Relaxed structures from a DFT study of the reaction OH* + EtOH → OEt* + H2O (surface group's replacement) on amorphous InGaZnO4 with 6.9 OH per nm²

They can include metastable forms, forms that only their symmetry keeps from distorting, and reference structures, such as a clean host or a free molecule. Many lattices were held, and may come from another functional. Learned potentials proposed many of the starting structures, and made any amorphous part.

A slab (2 C, 12 Ga, 18 H, 12 In, 55 O and 12 Zn atoms), relaxed in r2SCAN+rVV10 with the first 49 atoms held:
111
Lattice="10.829 0 0 0.3179 10.7511 0 0 0 27.5" pbc="T T F"
H 6.159 1.301 6.038
H 9.985 6.903 6
O 6.706 1.677 6.732
H 1.831 8.44 6.737
O 10.09 6.826 6.95
O 8.868 9.608 7.05
H 6.772 5.285 7.134
O 2.513 8.651 7.381
H 3.297 10.146 7.561
Zn 3.717 7.121 7.902
Zn 6.086 3.032 8.03
O 6.423 4.947 7.963
O 2.601 5.678 8.016
In 7.698 0.346 8.124
Zn 0.766 6.134 8.088
Ga 9.493 8.29 8.071
O 3.888 10.652 8.162
O 5.386 7.717 8.442
O 4.489 2.702 9.114
O 0.259 7.92 9.051
O 1.716 3.176 9.243
Zn 1.709 9.127 9.236
Ga 4.83 9.322 9.173
O 7.258 2.042 9.269
In 2.622 1.39 9.402
H 9.552 5.044 9.396
O 10.501 5.272 9.447
O 6.345 10.305 9.376
O 8.415 7.617 9.45
In 3.377 4.463 9.578
In 6.727 6.307 9.645
O 9.246 10.389 9.787
O 0.994 0.127 9.881
O 3.435 8.629 10.243
In 5.629 1.426 10.6
O 8.09 4.944 10.619
O 4.987 5.459 10.582
Ga 10.218 0.599 10.681
O 9.913 2.411 10.734
Zn 8.079 2.971 10.749
In 10.23 7.105 10.838
In 7.68 9.351 10.783
In 0.573 3.853 10.89
O 3.678 0.929 11.12
O 2.184 5.177 11.183
Zn 4.381 7.154 11.381
O 6.287 7.765 11.385
O 6.467 2.804 11.964
Zn 2.419 8.977 11.968
O 0.57 8.505 11.88
O 6.578 0.072 11.978
O 1.54 2.361 12.124
O 10.403 5.531 12.221
Zn 5.667 4.578 12.295
Ga 8.675 4.971 12.445
O 8.776 8.314 12.424
O 9.956 0.348 12.528
Ga 2.894 1.197 12.871
O 3.293 7.319 12.905
Ga 7.132 7.546 13.106
Ga 10.278 9.335 13.084
O 8.896 3.279 13.204
O 7.173 5.708 13.224
In 2.285 5.435 13.282
O 3.035 10.109 13.335
In 10.753 2.179 13.453
In 6.534 1.263 13.6
O 4.252 4.617 13.664
O 4.443 1.653 13.9
O 5.989 8.498 14.198
Zn 4.091 8.615 14.151
O 1.64 1.347 14.472
O 0.949 4.073 14.534
Ga 4.718 3.254 14.781
O 1.297 6.611 14.836
O 10.816 9.628 14.831
O 6.587 2.931 15.04
Ga 8.391 3.34 15.016
O 7.449 0.04 15.051
Zn 1.893 10.3 15.191
H 1.849 7.286 15.292
O 8.389 7.883 15.323
O 9.751 2.114 15.471
O 9.103 4.924 15.552
Ga 7.063 9.169 15.551
Zn 9.239 0.31 15.744
O 2.899 8.679 15.743
Ga 0.182 5.361 15.757
In 1.471 2.568 16.115
Zn 10.28 8.4 16.208
O 3.587 3.229 16.287
H 4.901 0.665 16.476
Ga 8.434 6.396 16.462
H 3.353 8.737 16.592
H 3.641 4.022 16.834
O 1.371 0.671 17.031
O 10.256 6.681 16.959
O 0.952 4.3 17.207
O 6.278 9.049 17.192
O 9.933 10.007 17.351
H 0.585 0.42 17.539
C 4.777 0.402 17.533
O 6.998 6.149 17.497
H 6.583 7.016 17.636
H 4.11 10.692 17.658
H 6.846 0.032 17.948
H 0.459 4.345 18.032
H 9.268 9.922 18.041
C 6.208 10.231 17.982
H 4.782 1.335 18.104
H 6.052 9.919 19.023

A slab (2 C, 12 Ga, 18 H, 12 In, 55 O and 12 Zn atoms), relaxed in r2SCAN+rVV10 with the first 49 atoms held:
111
Lattice="10.829 0 0 0.3179 10.7511 0 0 0 27.5" pbc="T T F"
H 6.159 1.301 6.038
H 9.985 6.903 6
O 6.706 1.677 6.732
H 1.831 8.44 6.737
O 10.09 6.826 6.95
O 8.868 9.608 7.05
H 6.772 5.285 7.134
O 2.513 8.651 7.381
H 3.297 10.146 7.561
Zn 3.717 7.121 7.902
Zn 6.086 3.032 8.03
O 6.423 4.947 7.963
O 2.601 5.678 8.016
In 7.698 0.346 8.124
Zn 0.766 6.134 8.088
Ga 9.493 8.29 8.071
O 3.888 10.652 8.162
O 5.386 7.717 8.442
O 4.489 2.702 9.114
O 0.259 7.92 9.051
O 1.716 3.176 9.243
Zn 1.709 9.127 9.236
Ga 4.83 9.322 9.173
O 7.258 2.042 9.269
In 2.622 1.39 9.402
H 9.552 5.044 9.396
O 10.501 5.272 9.447
O 6.345 10.305 9.376
O 8.415 7.617 9.45
In 3.377 4.463 9.578
In 6.727 6.307 9.645
O 9.246 10.389 9.787
O 0.994 0.127 9.881
O 3.435 8.629 10.243
In 5.629 1.426 10.6
O 8.09 4.944 10.619
O 4.987 5.459 10.582
Ga 10.218 0.599 10.681
O 9.913 2.411 10.734
Zn 8.079 2.971 10.749
In 10.23 7.105 10.838
In 7.68 9.351 10.783
In 0.573 3.853 10.89
O 3.678 0.929 11.12
O 2.184 5.177 11.183
Zn 4.381 7.154 11.381
O 6.287 7.765 11.385
O 6.467 2.804 11.964
Zn 2.419 8.977 11.968
O 0.57 8.505 11.881
O 6.569 0.068 11.973
O 1.545 2.362 12.121
O 10.4 5.528 12.22
Zn 5.667 4.579 12.298
Ga 8.671 4.972 12.447
O 8.774 8.317 12.419
O 9.962 0.348 12.527
Ga 2.898 1.197 12.868
O 3.298 7.318 12.908
Ga 7.134 7.555 13.124
Ga 10.272 9.335 13.082
O 8.893 3.273 13.199
O 7.169 5.713 13.223
In 2.293 5.428 13.28
O 3.04 10.108 13.336
In 10.756 2.179 13.446
In 6.539 1.265 13.591
O 4.255 4.612 13.672
O 4.448 1.651 13.892
Zn 4.091 8.613 14.148
O 5.988 8.512 14.232
O 1.643 1.346 14.47
O 0.956 4.067 14.529
Ga 4.719 3.243 14.785
O 1.295 6.605 14.816
O 10.819 9.622 14.827
O 7.49 0.032 14.996
O 6.591 2.922 15.047
Ga 8.395 3.33 15.012
Zn 1.878 10.297 15.167
H 1.835 7.296 15.264
O 8.395 7.858 15.271
O 9.766 2.118 15.472
O 9.113 4.917 15.527
Ga 7.115 9.178 15.555
Ga 0.186 5.36 15.743
O 2.866 8.669 15.728
Zn 9.255 0.315 15.752
In 1.456 2.565 16.112
H 4.852 10.749 16.111
Zn 10.274 8.4 16.206
O 3.59 3.194 16.293
Ga 8.438 6.385 16.432
H 3.236 8.714 16.616
H 3.664 3.967 16.865
O 10.256 6.677 16.942
O 1.358 0.666 17.029
C 4.831 0.223 17.147
H 5.654 0.944 17.108
O 0.953 4.302 17.201
O 6.661 9.044 17.318
O 9.835 9.978 17.348
O 7.005 6.117 17.465
H 0.599 0.432 17.581
H 3.968 0.696 17.623
H 6.662 7.005 17.664
C 5.556 9.722 17.892
H 9.045 9.844 17.887
H 0.449 4.35 18.02
H 4.699 9.027 17.962
H 5.822 9.976 18.927

A slab (2 C, 12 Ga, 18 H, 12 In, 55 O and 12 Zn atoms), relaxed in r2SCAN+rVV10 with the first 49 atoms held:
111
Lattice="10.829 0 0 0.3179 10.7511 0 0 0 27.5" pbc="T T F"
H 6.159 1.301 6.038
H 9.985 6.903 6
O 6.706 1.677 6.732
H 1.832 8.44 6.737
O 10.09 6.826 6.95
O 8.868 9.608 7.05
H 6.772 5.285 7.134
O 2.513 8.651 7.381
H 3.297 10.146 7.561
Zn 3.717 7.121 7.902
Zn 6.086 3.032 8.03
O 6.423 4.947 7.963
O 2.601 5.678 8.016
In 7.698 0.346 8.124
Zn 0.766 6.134 8.088
Ga 9.493 8.29 8.071
O 3.888 10.652 8.162
O 5.386 7.717 8.442
O 4.489 2.702 9.114
O 0.259 7.92 9.051
O 1.716 3.176 9.243
Zn 1.709 9.127 9.236
Ga 4.83 9.322 9.173
O 7.258 2.042 9.269
In 2.622 1.39 9.402
H 9.552 5.044 9.396
O 10.501 5.272 9.447
O 8.415 7.617 9.45
O 6.345 10.305 9.376
In 3.377 4.463 9.578
In 6.727 6.307 9.645
O 9.246 10.39 9.787
O 0.994 0.127 9.881
O 3.435 8.628 10.243
In 5.629 1.426 10.6
O 8.09 4.944 10.619
O 4.987 5.459 10.582
Ga 10.218 0.599 10.681
O 9.913 2.411 10.734
Zn 8.079 2.971 10.749
In 10.23 7.105 10.838
In 7.68 9.351 10.783
In 0.573 3.853 10.89
O 3.678 0.929 11.12
O 2.184 5.177 11.183
Zn 4.381 7.154 11.381
O 6.286 7.765 11.385
O 6.467 2.804 11.964
Zn 2.419 8.978 11.968
O 0.559 8.51 11.887
O 6.578 0.071 11.974
O 1.543 2.363 12.126
O 10.405 5.536 12.218
Zn 5.668 4.575 12.297
Ga 8.679 4.975 12.445
O 9.96 0.345 12.534
O 8.762 8.309 12.479
Ga 2.898 1.191 12.875
O 3.302 7.319 12.905
Ga 7.096 7.54 13.079
Ga 10.279 9.336 13.112
O 8.902 3.29 13.211
O 7.177 5.71 13.227
In 2.301 5.431 13.286
O 3.049 10.103 13.333
In 10.756 2.18 13.457
In 6.558 1.27 13.598
O 4.264 4.614 13.674
O 4.458 1.65 13.893
O 6.008 8.453 14.221
Zn 4.099 8.609 14.164
O 1.634 1.33 14.469
O 0.967 4.074 14.537
Ga 4.738 3.245 14.782
O 1.33 6.609 14.839
O 10.799 9.601 14.871
O 7.464 0.017 15.018
O 6.609 2.94 15.037
Ga 8.411 3.378 15.029
Zn 1.899 10.288 15.212
H 1.864 7.292 15.302
O 9.753 2.13 15.475
O 9.125 4.981 15.536
Ga 6.945 9.234 15.63
Zn 9.233 0.317 15.739
Ga 0.215 5.377 15.763
O 8.292 7.994 15.798
O 2.926 8.686 15.757
In 1.489 2.561 16.112
O 3.619 3.188 16.297
H 4.71 0.573 16.381
Zn 10.241 8.458 16.352
H 3.469 8.8 16.549
Ga 8.491 6.355 16.632
H 3.677 3.969 16.86
O 1.421 0.676 17.042
O 10.327 6.681 17.004
O 5.725 9.44 16.966
O 0.98 4.295 17.202
C 4.982 0.012 17.291
O 10.006 10.131 17.41
H 0.621 0.427 17.533
H 6.923 0.936 17.464
O 7.174 5.768 17.7
H 4.38 10.675 17.885
H 0.506 4.348 18.038
H 6.614 6.5 17.984
C 6.025 0.785 18.073
H 9.336 10.1 18.1
H 5.648 1.774 18.351
H 6.296 0.246 18.986

A slab (2 C, 12 Ga, 18 H, 12 In, 55 O and 12 Zn atoms), relaxed in r2SCAN+rVV10 with the first 49 atoms held:
111
Lattice="10.829 0 0 0.3179 10.7511 0 0 0 27.5" pbc="T T F"
H 6.159 1.301 6.038
H 9.985 6.903 6
O 6.706 1.677 6.732
H 1.831 8.44 6.737
O 10.09 6.826 6.95
O 8.868 9.608 7.05
H 6.772 5.285 7.134
O 2.513 8.651 7.381
H 3.297 10.146 7.561
Zn 3.717 7.121 7.902
Zn 6.086 3.032 8.03
O 6.423 4.947 7.963
O 2.601 5.678 8.016
In 7.698 0.346 8.124
Zn 0.766 6.134 8.088
Ga 9.493 8.29 8.071
O 3.888 10.652 8.162
O 5.386 7.717 8.442
O 4.489 2.702 9.114
O 0.259 7.92 9.051
O 1.716 3.176 9.243
Zn 1.709 9.127 9.236
Ga 4.83 9.322 9.173
O 7.258 2.042 9.269
In 2.622 1.39 9.402
H 9.552 5.044 9.396
O 10.501 5.272 9.447
O 6.345 10.305 9.376
O 8.415 7.617 9.45
In 3.377 4.463 9.578
In 6.727 6.307 9.645
O 9.246 10.389 9.787
O 0.994 0.127 9.881
O 3.435 8.629 10.243
In 5.629 1.426 10.6
O 8.09 4.944 10.619
O 4.987 5.459 10.582
Ga 10.218 0.599 10.681
O 9.913 2.411 10.734
Zn 8.079 2.971 10.749
In 10.23 7.105 10.838
In 7.68 9.351 10.783
In 0.573 3.853 10.89
O 3.678 0.929 11.12
O 2.184 5.177 11.183
Zn 4.381 7.154 11.381
O 6.287 7.765 11.385
O 6.467 2.804 11.964
Zn 2.419 8.977 11.968
O 0.553 8.504 11.909
O 6.588 0.071 11.99
O 1.523 2.338 12.115
O 10.408 5.503 12.187
Zn 5.686 4.573 12.287
O 9.948 0.34 12.538
Ga 8.697 4.947 12.517
O 8.755 8.302 12.506
Ga 2.88 1.187 12.871
O 3.335 7.341 12.909
Ga 7.081 7.529 13.056
Ga 10.271 9.339 13.13
O 7.153 5.704 13.216
O 8.829 3.221 13.256
In 2.364 5.436 13.256
O 3.029 10.105 13.336
In 10.713 2.206 13.441
In 6.619 1.31 13.593
O 4.292 4.616 13.673
O 4.451 1.617 13.888
Zn 4.113 8.645 14.166
O 6.028 8.416 14.253
O 1.551 1.304 14.459
O 1.068 4.074 14.468
Ga 4.714 3.214 14.758
O 1.415 6.664 14.782
O 10.722 9.591 14.917
O 6.589 2.952 15.009
O 9.301 5.217 14.951
O 7.476 0.019 15.06
Ga 8.393 3.526 15.147
Zn 1.855 10.269 15.21
H 1.944 7.327 15.281
O 9.753 2.248 15.565
Ga 0.297 5.418 15.604
Ga 6.876 9.282 15.658
Zn 9.242 0.406 15.767
O 2.934 8.712 15.765
In 1.432 2.555 16.088
O 8.104 7.998 16.186
O 3.586 3.183 16.282
Ga 8.576 6.255 16.333
Zn 10.149 8.489 16.45
H 3.511 8.912 16.519
H 3.535 4.039 16.727
O 5.538 9.63 16.849
O 7.85 4.633 16.909
O 10.319 6.645 16.909
O 1.412 0.682 17.046
H 5.399 10.576 16.962
O 0.965 4.342 17.111
H 5.827 4.47 17.319
H 6.856 2.209 17.432
O 9.971 10.179 17.451
H 0.635 0.438 17.571
C 6.793 4.321 17.819
H 0.447 4.451 17.915
H 9.286 10.16 18.126
C 6.927 2.889 18.286
H 6.843 5.015 18.667
H 7.89 2.738 18.783
H 6.127 2.641 18.989
